Simulation summary

According to r2SCAN on HSE06 geometries, C on B's site next to interstitial H in BN (F-43m) (charge -1, spin 1/2, about Cs symmetry, nucleus: B with 4 N at 1.48 to 1.58 Å, 2.8 Å from the atom with the most spin, mean of 2 alike) (remark: this charge is never the stable one) has a C_Q(¹¹B) of -0.91 MHz and a Voronoi spin population of the atom of 0.008 electrons.